DFT results

Calculations on the reaction HfCpCl3(g) + SiH4(g) → HfSi(s) + CpH(g) + 3 HCl(g) with rev-vdW-DF2 (remark: this method missed its lab check, putting depositions too far uphill) yield an electronic reaction energy of 3.74 eV, a reaction free energy with each gas at 1 bar (200 °C) of 2.54 eV, a reaction free energy with each gas at 1 bar (300 °C) of 2.30 eV and a reaction free energy with each gas at 1 bar (400 °C) of 2.05 eV.
Calculations on the reaction Sc(Me-amd)Cp2(g) + 27/5 Al(CH3CH(CH2)CH3)3(g) → Al3Sc(s) + 12/5 AlCp(g) + 81/5 CH3C(CH2)CH3(g) + 2 HCN(g) + 53/5 H2(g) (Me-amd: N,N'-dimethylacetamidinate) with RPBE//rev-vdW-DF2 (remark: this method missed its lab check, putting depositions too far uphill) yield an electronic reaction energy of 14.33 eV, a reaction free energy with each gas at 1 bar (200 °C) of -5.95 eV, a reaction free energy with each gas at 1 bar (300 °C) of -9.52 eV and a reaction free energy with each gas at 1 bar (400 °C) of -13.10 eV.
Calculations on the reaction NiCp(NO)(g) + 5/2 N2H4(g) → Ni(s) + 5 HCN(g) + 5 H2(g) + NO(g) with r2SCAN+rVV10//rev-vdW-DF2 (remark: this method missed its lab check, putting depositions too far uphill) yield an electronic reaction energy of 6.87 eV, a reaction free energy with each gas at 1 bar (200 °C) of 0.30 eV, a reaction free energy with each gas at 1 bar (300 °C) of -0.76 eV and a reaction free energy with each gas at 1 bar (400 °C) of -1.84 eV.
Calculations on ZrAl3(s) formation via ZrBr4(g) + 7 Al(CH3)3(g) → ZrAl3(s) + 4 Al(CH3)2Br(g) + 13 CH3(g) with r2SCAN+rVV10//rev-vdW-DF2 (remark: this method missed its lab check, putting depositions too far uphill) yield an electronic reaction energy of 19.90 eV, a reaction free energy with each gas at 1 bar (200 °C) of 13.16 eV, a reaction free energy with each gas at 1 bar (300 °C) of 11.97 eV and a reaction free energy with each gas at 1 bar (400 °C) of 10.80 eV.